First-principles data

1. amorphous InGaZnO4 with a low mass density of 5.53 g cm⁻³, Ga atom (bonded to 4 O at 1.80 to 1.88 Å), defect-free, quenched sample 2: LAK on r2SCAN geometries (remark: such values missed their lab check; a learned potential made the glass) ⁷¹Ga quadrupole coupling constant (C_Q) -20.1 MHz